DFT results

## Pd5In3 intermetallic in No. 55, (201)-oriented surface
DFT (r2SCAN) results
surface energy: 1.1 J/m²

## YZnPO in No. 129
hybrid DFT (HSE06) results
calculated least direct gap: 2.04 eV
density: 5.09 g/cm³
energy above competing phases: 34 meV/atom

## Mn3Ga4 in C2/m
DFT (r2SCAN) results
remark: the magnetic order is undecided
net moment: 0.0 μB per atom

## Bi2ZnB2O7 in No. 32
Boltzmann equation in r2SCAN results
share of the lattice thermal conductivity that is tunnelling between modes at 300 K by the Boltzmann equation in r2SCAN: 31.58 %
mean width of the phonons, as a share of their frequency, in r2SCAN at 300 K: 4.0 %

## silver tantalum telluride Ag3TaTe4 in No. 215, (100)-oriented surface
r2SCAN+rVV10 results
remark: may be polar
surface energy: 0.5 J/m²

## Sc2CoIn8 intermetallic in No. 123, (101)-oriented surface, NM calculation
DFT (r2SCAN) results
work function: 4.0 eV

## half-Heusler ZrIrAs in F-43m
DFT (r2SCAN) results
calculated least direct gap: 0.66 eV

## Al2SiTe in No. 122, temperature: 300
Boltzmann equation in the hybrid HSE06 results
mean lattice thermal conductivity at 300 K by the Boltzmann equation in HSE06: 15.93 W/(m K)
lattice thermal conductivity in its worst direction at 300 K by the Boltzmann equation in HSE06: 14.99 W/(m K)
ratio of the best direction's lattice thermal conductivity to the worst's at 300 K by the Boltzmann equation in HSE06: 1.09
mean width of the phonons, as a share of their frequency, at 300 K by the Boltzmann equation in HSE06: 0.67 %
share of the lattice thermal conductivity that is tunnelling between modes at 300 K by the Boltzmann equation in HSE06: 0.67 %

## Sr3Hf2O7 in Cmcm
DFT (r2SCAN) results
volume: 15 Å³ per atom

## (001) CaTe2O5 surface in No. 14
DFT (r2SCAN) results
remark: perhaps lowered by a distortion
surface energy: 0.4 J/m²

## Na5Fe3As2O10 in No. 1
r2SCAN+U results
largest atomic moment: 3.43 μB
magnetisation: 0.00 T
lead of parallel spins over the best other order: -18 meV per magnetic atom

## Sc4GeTe3 in No. 65, gap: HSE06, wavelength: 365, period: 100, width: 30, height: 150
PBEsol, with independent particles results
film's refractive index n at 365 nm: 3.18
film's extinction coefficient k at 365 nm: 1.87

## Rh2O3(II)
DFT (r2SCAN) results
bulk modulus: 263 GPa

## σ-Ni2P2O7 in P21/c
r2SCAN+U results
shear modulus: 73 GPa
Young's modulus: 186 GPa

## Ta4MoFe intermetallic in No. 164
r2SCAN, from the optical spectrum results
plasma energy of the free electrons: 3.58 eV

## strontium praseodymium vanadium oxide SrPrVO4 in No. 107
hybrid DFT (HSE06) results
remark: 4f moments left out
largest atomic moment: 1.43 μB
magnetisation: 0.00 T
lead of parallel spins over the best other order: -69 meV per magnetic atom

## barium zinc oxide Ba3ZnO4 in No. 167
r2SCAN+rVV10 results
volume: 18 Å³ per atom

## ilmenite-type MgSnO3, temperature: 300, grain: 20
DFT (PBEsol) results
lattice thermal conductivity along c at 300 K by the Boltzmann equation in PBEsol: 11.81 W/(m K)
experimental value: MgSnO3 (phase not stated): thermal conductivity = 0.0808 W/(cm K) (321.7 K, bulk density 5.18 g/cm3, water absorption 0.26%)

## cadmium indium selenide CdIn2Se4 in No. 121
r2SCAN+rVV10 results
lowest optical vibration: 55 cm⁻¹
highest vibration at Γ, with the longitudinal shift: 237 cm⁻¹

## Hf5Ge3N in No. 193
DFT (r2SCAN) results
volume: 17 Å³ per atom

## Sr3TaAs3O in Pnma
derived from AMSET without the carriers' screening of phonons (r2SCAN's bands fitted to HSE06's, with spin-orbit coupling), and from the phonons' Boltzmann equation (r2SCAN+rVV10) results
peak figure of merit with holes at 600 K for the lattice scaled from 300 K: 0.068

## thallium strontium chloride TlSrCl3 in No. 62
hybrid DFT (HSE06) results
calculated band gap: 5.2 eV

## AgGaSnS4 in I-4
Boltzmann equation in r2SCAN+rVV10 results
share of the lattice thermal conductivity that is tunnelling between modes at 300 K by the Boltzmann equation in r2SCAN: 2.48 %
ratio of the lattice thermal conductivity in r2SCAN with dispersion forces at 300 K in the best direction to that in the worst: 1.03
lattice thermal conductivity in r2SCAN with dispersion forces at 300 K in the worst direction: 2.56 W/(m K)
mean width of the phonons, as a share of their frequency, in r2SCAN with dispersion forces at 300 K: 1.5 %
mean lattice thermal conductivity at 300 K by the Boltzmann equation in r2SCAN: 2.58 W/(m K)

## LiGaTeS in No. 24
derived from AMSET without the carriers' screening of phonons (r2SCAN's bands fitted to HSE06's, with spin-orbit coupling), and from the phonons' Boltzmann equation (r2SCAN) results
peak figure of merit with electrons at 600 K for the lattice scaled from 300 K: 0.164

## silver zinc indium telluride AgZn2InTe4 in No. 82
G0W0 with spin-orbit coupling results
calculated band gap: 1.2 eV

## CuAlTe2 in I-42d
DD-r2SCANH with spin-orbit coupling results
calculated band gap: 2.2 eV
experimental value: band gap = 2.06 eV

## CaCoGeO4 in No. 62
r2SCAN+U results
shear modulus: 48 GPa
Young's modulus: 125 GPa

## copper aluminum bromide CuAlBr4 in No. 112
DFT (r2SCAN) results
electronic permittivity by r2SCAN: 3.50

## CuAsS2 in No. 62
MPB, on r2SCAN with the gap of HSE06 results
shortest wavelength at which a waveguide's dispersion is anomalous: 1027 nm

## stannite-type Cu2ZnSiTe4
MPB, on r2SCAN with the gap of HSE06 results
least pitch of two waveguides at 1550 nm: 1079 nm

## Rh2O3(II)-type Fe2O3 in Pbcn
r2SCAN+U results
net moment: 0.0 μB per atom
experimental value: Fe2O3 (maghemite (γ)): saturation moment per atom = 0.472 μB (0 K)

## ordered Sc2Te2.5Se0.5 in No. 12
Boltzmann equation in r2SCAN results
share of the lattice thermal conductivity that is tunnelling between modes at 300 K by the Boltzmann equation in r2SCAN: 5.39 %
mean width of the phonons, as a share of their frequency, in r2SCAN at 300 K: 2.1 %